NbW3Se8 in Pmm2; r2SCAN+rVV10 (remark: doubtful: it includes the strain energy of another functional's geometry); formation energy: -0.7 eV/atom
ZrCo4Al8 in I4/mmm; MS2 (remark: doubtful: it includes the strain energy of another functional's geometry); formation energy: -0.5 eV/atom
anti-CdCl2-type cesium oxide, at 6 GPa; DFT (PBE); calculated band gap: 2.1 eV; vs lab value: Cs2O (R-3m) at ambient pressure: band gap = 2.0 eV (approximate)
Ta2Nb3TiC6 in Pm, -2.4% uniaxial strain along [010]; DFT (r2SCAN); lattice constant a: 5.479 Å; lattice constant b: 3.076 Å; lattice constant c: 7.763 Å; density: 9.655 g/cm³; mean distance to the nearest neighbour: 2.199 Å; shortest distance from Ta to its first shell of neighbours: 2.197 Å
titanium monosilicide (TiSi) in Fm-3m; DFT (PBE); volume: 17 Å³/atom
PtAgNiAl in Pmmm; PET-OMat-S (machine-learned potential); lowest optical phonon at the zone centre (negative if imaginary): 83.44 cm⁻¹
Li2BiNbO6 in R3, +1% biaxial strain in the (10-10) plane; DFT (PBE); volume: 12 Å³/atom
Na7LiB4O10 in P1, -1% biaxial strain in the (001) plane; DFT (PBE); volume: 11 Å³/atom